DFT results

r²SCAN+rVV10 predicts that the (001) surface plane of indium(III) arsenide (InAs) (P4/nmm) has a vacuum work function of 5.50 eV. When InAs (F-43m) is measured, the work function is 4.55 eV (300 K, photoelectric emission).
DFT (LDA) gives the (211) surface of OsSi (Pm-3m) a vacuum work function of 5.23 eV.